We ran PET-OMat-S+D3(BJ) (machine-learned potential) on the (110) face of SnIn2Se in I-42d (t_film = 9.0 Å) and found that its surface formation energy is 0.44 J m⁻².
We ran r2SCAN+D3(BJ) on the (11-20) face of 2H-CuYO2 (t_film = 8.8 Å) (remark: doubtful: it includes the strain energy of another functional's geometry) and found that its surface formation energy is 1.30 J m⁻².
We ran hybrid DFT (HSE06) on the (100) face of Al2ZnSc2 in P4/mbm (t_film = 6.5 Å) (remark: doubtful: it includes the strain energy of another functional's geometry) and found that its surface formation energy is 1.56 J m⁻².
We ran DFT (r2SCAN) on the (110) face of Zn5Pd4Zr in P4/mmm (t_film = 6.5 Å) and found that its surface formation energy is 1.37 J m⁻².
We ran r2SCAN+rVV10 on the (100) surface of LaCo2P2 in P4/nmm (4.0 Å film) (remark: doubtful: it includes the strain energy of another functional's geometry) and found that its surface formation energy is 1.44 J m⁻².
When the (100) face of Fe4LuGe2 in P4_2/mnm (t_film = 7.0 Å) is calculated with DFT (r2SCAN) (remark: doubtful: it includes the strain energy of another functional's geometry), the surface formation energy is 1.87 J m⁻².
We ran DFT (r2SCAN) on the (100) surface of Cs2CuAuCl6 in I4/mmm (14.2 Å film) and found that its surface formation energy is 0.15 J m⁻².
We ran DFT (r2SCAN) on the (10-10) surface of Ti6Ga2As in P-62m (6.0 Å film) and found that its surface formation energy is 2.32 J m⁻².
When the (0001) face of CuPt2 in P6_3/mmc (t_film = 19.7 Å) is calculated with DFT (PBEsol), the surface formation energy is 1.30 J m⁻².
When the (010) surface of Sc2S3 in Fddd (7.7 Å film) is calculated with DFT (PBEsol), the surface formation energy is 0.58 J m⁻².
When the (100) face of Bi5Ba in Immm (t_film = 10.1 Å) is calculated with WC (remark: doubtful: it includes the strain energy of another functional's geometry), the surface formation energy is 0.42 J m⁻².
When the (101) surface of La2NiAl4Ge2 in I4/mmm (12.4 Å film) is calculated with PET-OMat-S (machine-learned potential), the surface formation energy is 1.02 J m⁻².
When the (100) face of PdRb2SSe in Imm2 (t_film = 5.6 Å) is calculated with PET-OMAD-S (machine-learned potential), the surface formation energy is 0.70 J m⁻².
When the (110) face of AgAuZr4 in P4/mmm (t_film = 6.9 Å) is calculated with SG4 (remark: doubtful: it includes the strain energy of another functional's geometry), the surface formation energy is 1.91 J m⁻².
When the (001) face of AgCaSr in C2/m (t_film = 14.5 Å) is calculated with r2SCAN+D3(BJ), the surface formation energy is 0.66 J m⁻².
When the (110) face of AlPtRhMn in F-43m (t_film = 6.4 Å) is calculated with DFT (PBEsol), the surface formation energy is 1.91 J m⁻².